Simulation summary

compound & system & method & remark & result \\
\hline
chlorine-doped α-Ga$_{2}$O$_{3}$ (R-3c), 4.17% O-site substitution, 2.6×10²¹ cm⁻³ & without spin-orbit coupling, periodic arrangement of neutral dopant atoms, undoped bulk r2SCAN cell dimensions & HSE06 on r2SCAN geometries & not checked against measurements & Fermi energy referenced to the CBM (RBA, dopant-free host, same electron density) 1.841 eV; N(E$_{F}$) of the undoped host with rigid bands filled to the same electron concentration 2.9e+21 per eV per cm³ \\
Se-doped InSb (F-43m, 4.5×10²⁰ cm⁻³, 3.12% of Sb sites substituted) & periodic doping, neutral charge state, lattice vectors held at pristine r2SCAN+rVV10 values, SOC off & DFT-r2SCAN & not checked against measurements & Fermi energy referenced to the CBM (RBA, dopant-free host, same electron density) 0.942 eV; N(E$_{F}$) of the undoped host with rigid bands filled to the same electron concentration 2.6e+21 per eV per cm³ \\
InN (P63mc) with Te on 6.25% of the N sites (2.0×10²¹ cm⁻³) & periodic array of neutral dopants, at the undoped r2SCAN lattice, no spin-orbit coupling & HSE06 on r2SCAN geometries & not checked against measurements & Fermi energy referenced to the CBM (RBA, dopant-free host, same electron density) 2.099 eV; N(E$_{F}$) of the undoped host with rigid bands filled to the same electron concentration 2.7e+21 per eV per cm³ \\
Zn$_{2}$SnO$_{4}$ (P$_{4122}$) with Ga/(Ga+Zn) = 3.12% (7.7×10²⁰ cm⁻³) & ordered neutral dopants, site CN = 6 (O neighbors), undoped-host lattice (r2SCAN), site sym. 2, w/o SOC & LAK on r2SCAN geometries & not checked against measurements; another form is close in energy, and other methods may prefer it & Fermi energy measured from the bottom of the conduction band in the dopant-free host with as many added electrons and a uniform neutralizing background 0.947 eV \\